interfacial diffusion of Mo at the Ir(111)/α-quartz SiO2(0001) coincidence interface with O termination, matched at 13:4 surface cells, rotated by 13.9°, SiO2 strained by -0.4% and -0.4% by RPBE (remark: the same calculation in r2SCAN missed its lab check; an idealized interface; metastable, as the host can rebuild around the defect) => energy of the Mo interstitial or interstitialcy above the most stable state of Mo there 0.83 eV
amorphous In-Ga-Zn oxide (In:Ga:Zn = 3:2:1), In atom (bonded to 5 O; 3.91 Å from the defect) at an O vacancy holding two H (charge 0; as two H on metals; the missing O was bonded to 1 In, 1 Ga and 1 Zn; nearest metals Ga at 1.8 Å, Zn at 1.9 Å, In at 2.2 Å, Ga at 3.2 Å and Ga at 3.5 Å) by r2SCAN (remark: not checked against measurements; a learned potential made the glass; with the core hole its sign may differ) => initial-state In 1s binding-energy shift (relative to its element's mean in the defect-free film) 0.35 eV, initial-state In 1s binding-energy shift (relative to the same atom without the defect) 0.23 eV
pristine (111) facet of Au, ordered monolayer of the alcohol C4H10O (R-OH → RO* + ½ H2, R = butyl), 4.58 molecules per nm², 1 per cell by r2SCAN+rVV10 on rev-vdW-DF2 geometries (remark: not checked against measurements; without the herringbone reconstruction) => reaction energy per molecule (from the uncoated surface and the gas, negative if favourable) 0.53 eV, work function of the uncoated surface 5.25 eV
gaseous GeCl3(NSi2H6), name: trichloro(disilylamino)germane by binary-encounter-Bethe (BEB) theory on G0W0 levels//ωB97X-D3(BJ) (remark: not checked against measurements) => total electron-impact ionization cross section at 12 eV 0.165 Å², total electron-impact ionization cross section at 15 eV 2.85 Å², total electron-impact ionization cross section at 20 eV 8.74 Å², total electron-impact ionization cross section at 30 eV 16.7 Å², total electron-impact ionization cross section at 50 eV 22.4 Å², total electron-impact ionization cross section at 70 eV 23.2 Å²
Se-doped wurtzite ZnO (2.08% anion substitution), stress-free, Zn48O47Se cell, lowest unconstrained path found for polarization reversal in 48 formula units by LDA (remark: not checked against measurements) => switching barrier 63.2 meV per formula unit
hexagonal niobium disilicide (P6222), bound P–vacancy pair, with the vacancy on the Si site,, P next to 5 Nb and 7 Si, including the vacancy's formation, P taken from P2 gas, removed Si referred to the pure element by r2SCAN (remark: not checked against measurements) => solution energy (without zero-point energy) -1.09 eV, solution energy (with zero-point energy) -1.07 eV
GaN(10-10) with 1 ML NH2 atop surface Ga and 1 ML H atop surface N (one per site), band of the antisymmetric N-H stretch of weakly hydrogen-bonded NH2 bonded to Ga and Hf (one mode per cell) at the reacting site after the step N-H* + HfCl4 → N-HfCl3* + HCl, 1.0 nm² cell by PBEsol (remark: not checked against measurements; the product may have lower forms) => infrared intensity (per cell, field normal to the surface) 0.6 km/mol
amorphous-phase Ga2O3, Ga atom (neighbours O at 1.86, 1.87, 1.88 and 1.98 Å; H at 1.97 Å; nearest metal Ga at 2.91 Å; 1.97 Å from the defect) at an O vacancy holding one H (charge 0; as H on metal; the missing O was bonded to 3 Ga; nearest metals Ga at 1.5 Å, Ga at 1.7 Å, Ga at 2.7 Å, Ga at 2.8 Å and Ga at 3.4 Å) by HSE06 on r2SCAN geometries (remark: a learned potential made the glass; this form is never the stable one in HSE06) => net s spin on the atom (in its PAW sphere) 0.010 electrons, net p spin on the atom (in its PAW sphere) 0.011 electrons, net d spin on the atom (in its PAW sphere) 0.007 electrons
InP (F-43m), Cu on In's site at the P core of the perfect 60° dislocation, Burgers vector 1/2⟨110⟩, line along ⟨110⟩, glide plane (111), core structure: glide set, with a 5/7 ring and a single period, one defect per 16.7 Å of line by HSE06 on r2SCAN geometries (remark: the same calculation in r2SCAN missed its lab check in Si; the core shifts or is rebuilt, so it depends on the defects' spacing; includes the potential of a charged line, which depends on the cell) => binding energy to the dislocation (positive if they attract, Fermi level 0.81 eV above the valence band) 1.82 eV, binding energy to the dislocation (positive if they attract, Fermi level 1.2 eV above the valence band) 0.49 eV
diamond cubic Si (Fd-3m), In on Si's site next to interstitial Co, charge 0, spin 1, about C3v symmetry, nucleus: In with 4 Si at 2.47 to 2.59 Å and 1 Co at 2.57 Å, part of the defect, 2.57 Å from the atom with the most spin by HSE06 (remark: the isotropic part lacks core polarization) => principal ¹¹⁵In hyperfine value (smallest in size) 6.78 MHz, principal ¹¹⁵In hyperfine value (middle in size) 6.78 MHz, principal ¹¹⁵In hyperfine value (largest in size) -17.8 MHz
molybdenum interstitial in amorphous MgAl2O4, charge 0, mean over cells by DD-PBE0 on r2SCAN geometries (remark: not checked against measurements; a learned potential made the glass; charge or spin leaves the guest in some cells; an electronic state is unsure; a lower path may be missing) => barrier to migrate 10 Å from its lowest site 3.50 eV
cubic ruthenium monosilicide (Pm-3m), Ti at the Ru position (TiRu), rich limits set by the pure elements or spontaneous vacancies, ignoring other compounds by r2SCAN (remark: not checked against measurements) => solution energy (Ru-rich, Ti from bulk Ti) 0.37 eV, solution energy (Si-rich, Ti from bulk Ti) 0.10 eV
La,Nb co-doped antipolar orthorhombic Pbca HfO2 with 6.25% La and 6.25% Nb on the cation sites, clamped to the polar phase's (001) plane at -2% biaxial strain, in its own lowest orientation, one quasi-random Hf28La2Nb2O64 cell by HSE06 on r2SCAN+rVV10 geometries (remark: not checked against measurements) => highest filled level relative to the polar Pca21 film's (aligned at the anions) -0.06 eV, lowest empty level relative to the polar Pca21 film's (aligned at the anions) -0.16 eV
MoSi2 (I4/mmm), Mg migration by the vacancy mechanism, on Si's site, paired with a vacancy of Si by PBEsol on r2SCAN geometries (remark: not checked against measurements; activation energies built on it missed their lab check) => migration barrier (within the (001) plane) 0.75 eV, upper bound on the migration barrier (in all three dimensions) 1.93 eV, top of the highest hop in which the guest moves (above the lowest guest-vacancy pair) 0.34 eV
tetragonal SrTiO3 (I4/mcm), Ag on Ti's site, net spin 1 μB at charge -2 and 0 μB at charge -3 by DD-r2SCAN + one-dimensional multiphonon theory with HSE06 coupling (remark: depends on the cell's size; may include a distortion of the host itself; from an extrapolated curve; other routes probably dominate; such values missed their lab check badly, and real capture can be far faster) => direct multiphonon capture cross-section at 300 K (hole capture at charge -3) 2.9e-20 cm²
amorphous In-Zn-O with In:Zn = 2:1, O atom (neighbours Zn at 1.99 Å (which has 4 O), In at 2.09 Å (6 O), In at 2.11 Å (4 O), In at 2.22 Å (6 O); 3.51 Å from the defect) at an O vacancy (charge 0; the missing O was bonded to 3 In; nearest metals In at 1.7 Å, In at 2.1 Å, In at 3.4 Å, In at 3.6 Å and In at 3.8 Å), 1 eV broadening, energy scale calibrated to ZnO's measured peak by r2SCAN with a full core hole (remark: not checked against measurements; a learned potential made the glass; it may ionize in a larger cell) => peak cross-section of the O K-edge absorption (1st of 4 peaks) 0.97 Mb, peak cross-section of the O K-edge absorption (2nd of 4 peaks) 0.78 Mb, peak cross-section of the O K-edge absorption (3rd of 4 peaks) 0.49 Mb, peak cross-section of the O K-edge absorption (4th of 4 peaks) 0.38 Mb
bixbyite yttrium(III) oxide, Zn at the Y position (ZnY), on the Y site with 6 O neighbours at a mean 2.28 Å, net spin 1 μB at charge 0 and 0 μB at charge -1 by DD-r2SCAN (remark: the same atoms are lower as another defect; the host also self-traps holes; such values missed their lab check) => vertical emission energy if radiative (hole capture at charge -1) 0.63 eV, vertical photoionization energy (hole release from charge 0) 3.19 eV
elementary step HCOOH* ⟶ HCOO* + H* on an Ir(111) surface precovered with hexafluoroacetylacetonate at 1.9 nm⁻², 1.61 nm² cell, hfac: hexafluoroacetylacetonate by RPBE//rev-vdW-DF2 (remark: the clean surface's cell may differ in width) => energy of the transition state less that on the clean surface, both relative to the gas 0.29 eV
diffusion of the pair of substitutional As and a vacancy on Si sites in bulk fluorite NiSi2 by RPBE (remark: not checked against measurements) => migration barrier 1.29 eV
clean palladium (111) surface, reaction NH3 → NH2* + H* (dissociative adsorption), 1.05 nm² cell by r2SCAN+rVV10 (remark: not checked against measurements; r2SCAN+rVV10's magnetism here may be an artefact) => adsorption energy before reaction (negative if bound) -1.05 eV, reaction energy (from the separated reactants to the product) -0.64 eV
pristine (111) facet of Rh, ordered monolayer of the alkyne C12H5F17 (R-C≡CH → RCC* + ½ H2, R = 1H,1H,2H,2H-perfluorodecyl), 2.68 molecules per nm², 1 per cell by rev-vdW-DF2 (remark: not checked against measurements) => reaction energy per molecule (from the uncoated surface and the gas, negative if favourable) -2.71 eV, reaction energy per area (from the uncoated surface and the gas, negative if favourable) -7.3 eV/nm², work function of the uncoated surface 5.45 eV
reaction Ru(CH2CHCHCH2)(PhEt)* → Ru(CH2CHCHCH2)* + PhEt* on Ru(10-15) precovered with 5.9 NH per nm², 1.69 nm² cell, PhEt: ethylbenzene by rev-vdW-DF2 (remark: this method missed its lab check on clean surfaces' barriers; the barrier may be far too high, as the path may not begin at the reactant's lowest pose; the layer rearranges into a higher form than its reference, and a lower one may exist; the search may have missed a lower arrangement of the layer) => energy of the transition state relative to the gas-phase reactant -1.92 eV
bare GaAs(110), C atom (bonded to 3 H and C; 2.7 Å above the adsorbate-free surface's top heavy atom) of intact adsorbed AlEt3, coverage 0.74 per nm² by r2SCAN ΔSCF on r2SCAN+rVV10 geometries (remark: not checked against measurements; partly dissociated, with a bond stretched by over 18%) => core-level C 1s binding-energy shift (relative to C bonded to 3 H and C in gaseous AlEt3) -0.38 eV, initial-state part of the C 1s shift (relative to C bonded to 3 H and C in gaseous AlEt3) 1.23 eV, final-state (screening) part of the C 1s shift (relative to C bonded to 3 H and C in gaseous AlEt3) -1.61 eV
TiN(001)/a-Al2O3/TiN(001) stack, Ti atom (bonded to 5 N at 2.02 to 2.21 Å; 2.2 Å from the defect's centre; in the electrode's outer plane) at an O vacancy (2.2 Å into the amorphous Al2O3 from the electrode's outer plane) in a stack by LAK ΔSCF on r2SCAN geometries (remark: atoms' shifts narrowly missed their lab check; one small model of the interface; the stack has a lower, rebuilt form) => core-level Ti 2p binding-energy shift (relative to the same atom without the defect) -0.04 eV